First-principles data

At the r2SCAN+rVV10 level, CeSe2Cl2 [C2/m, no. 12] shows an energy above hull of 97 meV/atom, a cohesive energy of 4.23 eV/atom and a density of 4.34 g/cm³.
At the r2SCAN+rVV10 level, a (100) slab of rock-salt tin monoselenide [Fm-3m, no. 225] (top layer SnSe, then SnSe) shows an outer atoms move out from slab middle (Sn) of -0.10 Å and an outer atoms move out from slab middle (Se) of -0.11 Å.
According to r2SCAN+rVV10 with HSE06 band edges, a Sb-on-Ga antisite defect in ordered GaSb0.75As0.25 [I-42m, no. 121] (defect formation energy minimized over growth conditions) has a formation energy with Fermi level in mid gap of 1.62 eV.
At the r²SCAN level, a (100) slab of Ba3P3N7 [P2/c, no. 13] (top layer a half-occupied layer of Ba, then N, from the bulk band edges) shows an ionization potential of 2.66 eV.